{"compound": "Mg adatom on freestanding h-BN monolayer with one missing hexagonal ring (six atoms)", "system": "at its landing site", "method": "r2SCAN+rVV10", "Bader charge of Mg [e]": 1.60, "Hirshfeld moment of Mg [μB]": 0.34, "net spin moment [μB]": 2, "shortest Mg-N distance [Å]": 2.04}